Q: What does ωB97M-V//ωB97X-D3(BJ) give for gaseous VOCl (name: chlorooxovanadium)?
A: The V 4s character of the excess-electron orbital in the relaxed anion is 52 %, the V 3d character of the excess-electron orbital in the relaxed anion is 29 %, the O 2p character of the excess-electron orbital in the relaxed anion is 8 %, the proportion of the additional electron's orbital in the relaxed negative ion not described by the free atoms' occupied shells is 10 % and the r$_{rms}$ of the extra electron's orbital in the relaxed anion is 1.9 Å.